DFT results

Formula & Symmetry & Method & Lowest optical vibration at Γ [cm⁻¹] & Highest vibration at Γ, with the longitudinal shift [cm⁻¹] \\
\hline
TlTaCl6 & C2/c & r²SCAN+rVV10 & 22 & 383 \\